r2SCAN meta-GGA predicts that ScPd2Si (space group Pnma) has a permittivity at 633 nm (ε1) of 0.35 and a permittivity at 633 nm (ε2) of 21.

r2SCAN meta-GGA gives Y2PdSn6 (space group Cmmm, No. 65) a permittivity at 633 nm (ε1) of -7.4 and a permittivity at 633 nm (ε2) of 22.